CaSn2S5 [Pmmn] by DFT-HSE06 => electronic permittivity 4.90, refractive index 2.21, birefringence 0.090, reflectance below the gap 0.143, electronic polarisability 28.9 Å³ per formula unit
PdSnF6 [P-31c] by r2SCAN and HSE06 => electronic permittivity 2.46, ionic permittivity 2.94, refractive index 1.57, birefringence 0.043, reflectance below the gap 0.049, electronic polarisability 8.59 Å³ per formula unit
yttrium dioxymonocyanamide [P-3m1] by DFT-r2SCAN => electronic permittivity 3.80, ionic permittivity 7.16, refractive index 1.95, birefringence 0.281, reflectance below the gap 0.103, electronic polarisability 11.2 Å³ per formula unit
CaAg<sub>2</sub>F<sub>6</sub> [P-1] by DFT-HSE06 => electronic permittivity 2.89, refractive index 1.70, birefringence 0.352, reflectance below the gap 0.067, electronic polarisability 11.2 Å³ per formula unit
MgSc<sub>2</sub>O<sub>4</sub> [Fd-3m] by DFT-HSE06 => electronic permittivity 3.46, refractive index 1.86, birefringence 0.000, reflectance below the gap 0.091, electronic polarisability 9.00 Å³ per formula unit
stannous oxide [Pmn2<sub>1</sub>] by r2SCAN and r2SCAN+rVV10 => electronic permittivity 6.33, ionic permittivity 5.25, refractive index 2.52, birefringence 0.356, reflectance below the gap 0.186, electronic polarisability 5.81 Å³ per formula unit; vs experimental value: SnO (P4/nmm): refractive index = 2.78 (at 589 nm)
RbOH·H<sub>2</sub>O [Cmc2<sub>1</sub>] by DFT-r2SCAN => electronic permittivity 2.31, ionic permittivity 4.10, refractive index 1.52, birefringence 0.057, reflectance below the gap 0.043, electronic polarisability 5.00 Å³ per formula unit
CaTi2O4-type ferrosoferric oxide by DFT-HSE06 => electronic permittivity 7.10, refractive index 2.66, birefringence 0.379, reflectance below the gap 0.206, electronic polarisability 11.1 Å³ per formula unit; vs experimental value: Fe3O4 (magnetite, Fd-3m): refractive index = 2.42 (visible)
Ba<sub>4</sub>Mn<sub>3</sub>O<sub>10</sub> [Cmce] by DFT-HSE06 => electronic permittivity 4.76, refractive index 2.18, birefringence 0.122, reflectance below the gap 0.138, electronic polarisability 31.7 Å³ per formula unit
A-type yttrium(III) oxide by DFT-r2SCAN => electronic permittivity 4.11, ionic permittivity 14.7, refractive index 2.03, birefringence 0.050, reflectance below the gap 0.115, electronic polarisability 8.22 Å³ per formula unit; vs experimental value: Y2O3 (Ia-3): electronic permittivity = 3.64, refractive index = 1.892 (n_infinity, electronic long-wavelength limit)
HfZrS<sub>6</sub> [Pm] by r2SCAN and r2SCAN+rVV10 => electronic permittivity 6.89, ionic permittivity 3.19, refractive index 2.62, birefringence 0.536, reflectance below the gap 0.201, electronic polarisability 26.2 Å³ per formula unit
Ag<sub>2</sub>SiS<sub>3</sub> [P2<sub>1</sub>/c] by DFT-r2SCAN => electronic permittivity 5.82, ionic permittivity 4.53, refractive index 2.41, birefringence 0.063, reflectance below the gap 0.171, electronic polarisability 19.0 Å³ per formula unit
Sc<sub>4</sub>V<sub>2</sub>O<sub>9</sub> [P-3c1] by DFT-HSE06 => electronic permittivity 4.42, refractive index 2.10, birefringence 0.072, reflectance below the gap 0.126, electronic polarisability 21.3 Å³ per formula unit
FeP<sub>2</sub>TeO<sub>8</sub> [P-1] by DFT-HSE06 => electronic permittivity 2.97, refractive index 1.72, birefringence 0.130, reflectance below the gap 0.071, electronic polarisability 16.0 Å³ per formula unit
rubidium cobalticyanide [P2<sub>1</sub>/c] by DFT-r2SCAN => electronic permittivity 2.39, ionic permittivity 2.80, refractive index 1.55, birefringence 0.016, reflectance below the gap 0.046, electronic polarisability 24.0 Å³ per formula unit
MgMo<sub>2</sub>O<sub>5</sub> [Cmcm] by r2SCAN+U and HSE06 => electronic permittivity 4.76, ionic permittivity 7.73, refractive index 2.18, birefringence 0.270, reflectance below the gap 0.138, electronic polarisability 13.4 Å³ per formula unit
Cd(H2PO4)2·2H2O [P21/c] by r2SCAN and r2SCAN+rVV10 => electronic permittivity 2.47, ionic permittivity 3.13, refractive index 1.57, birefringence 0.075, reflectance below the gap 0.050, electronic polarisability 15.6 Å³ per formula unit
MgGa<sub>2</sub>GeO<sub>6</sub> [C2/c] by DFT-r2SCAN => electronic permittivity 3.28, ionic permittivity 8.52, refractive index 1.81, birefringence 0.016, reflectance below the gap 0.083, electronic polarisability 12.1 Å³ per formula unit
chalcopyrite magnesium silicon nitride [I-42d] by DFT-HSE06 => electronic permittivity 4.08, refractive index 2.02, birefringence 0.060, reflectance below the gap 0.114, electronic polarisability 5.11 Å³ per formula unit
K<sub>2</sub>PdO<sub>2</sub> [Immm] by DFT-r2SCAN => electronic permittivity 4.03, ionic permittivity 4.63, refractive index 2.01, birefringence 0.493, reflectance below the gap 0.112, electronic polarisability 9.65 Å³ per formula unit
CaLaCrTaO6 [Pc] by DFT-HSE06 => electronic permittivity 4.39, refractive index 2.10, birefringence 0.027, reflectance below the gap 0.125, electronic polarisability 16.3 Å³ per formula unit
SrSnB<sub>2</sub>S<sub>6</sub> [R-3] by DFT-r2SCAN => electronic permittivity 5.77, ionic permittivity 8.49, refractive index 2.40, birefringence 0.566, reflectance below the gap 0.170, electronic polarisability 33.2 Å³ per formula unit
CoSb<sub>2</sub>F<sub>8</sub> [C2/m] by r2SCAN+U+rVV10 and HSE06 (remark: has imaginary modes) => electronic permittivity 2.41, refractive index 1.55, birefringence 0.088, reflectance below the gap 0.047, electronic polarisability 13.9 Å³ per formula unit, highest polar longitudinal frequency 606 cm-1
ThP<sub>2</sub>S<sub>6</sub> [P4<sub>2</sub>/m] by DFT-HSE06 => electronic permittivity 4.69, refractive index 2.17, birefringence 0.243, reflectance below the gap 0.136, electronic polarisability 31.0 Å³ per formula unit
inverse spinel NFO [Imma] by r2SCAN+U and HSE06 => electronic permittivity 5.34, ionic permittivity 7.91, refractive index 2.31, birefringence 0.064, reflectance below the gap 0.157, electronic polarisability 10.3 Å³ per formula unit; vs experimental value: NiFe2O4 (spinel, Fd-3m): electronic permittivity = 7 (at 5000 nm, real part at about 5 um, above lattice modes, infrared optical constants); NiFe2O4 (trevorite, Fd-3m): refractive index = 2.3 (at 589 nm)
V<sub>2</sub>O<sub>4</sub>F [Cc] by DFT-HSE06 => electronic permittivity 3.77, refractive index 1.94, birefringence 0.191, reflectance below the gap 0.103, electronic polarisability 11.4 Å³ per formula unit
aluminium tantalate [C2/m] by DFT-HSE06 => electronic permittivity 3.50, refractive index 1.87, birefringence 0.073, reflectance below the gap 0.092, electronic polarisability 7.65 Å³ per formula unit
CaMoO<sub>3</sub> [P2<sub>1</sub>/c] by DFT-HSE06 => electronic permittivity 7.06, refractive index 2.66, birefringence 0.524, reflectance below the gap 0.205, electronic polarisability 9.58 Å³ per formula unit
Rb2Pd3S4 [Fmmm] by DFT-HSE06 => electronic permittivity 5.47, refractive index 2.34, birefringence 0.476, reflectance below the gap 0.161, electronic polarisability 32.1 Å³ per formula unit
Mo<sub>3</sub>Se<sub>2</sub>S<sub>4</sub> [P-6m2] by r2SCAN and r2SCAN+rVV10 => electronic permittivity 11.6, ionic permittivity 0.16, refractive index 3.41, birefringence 1.537, reflectance below the gap 0.299, electronic polarisability 32.6 Å³ per formula unit
KHo(CO<sub>3</sub>)<sub>2</sub> [C2/c] by DFT-HSE06 => electronic permittivity 2.60, refractive index 1.61, birefringence 0.118, reflectance below the gap 0.055, electronic polarisability 10.7 Å³ per formula unit
Y<sub>2</sub>Cu<sub>2</sub>O<sub>5</sub> [Pna2<sub>1</sub>] by r2SCAN and HSE06 => electronic permittivity 3.97, ionic permittivity 8.18, refractive index 1.99, birefringence 0.111, reflectance below the gap 0.110, electronic polarisability 14.0 Å³ per formula unit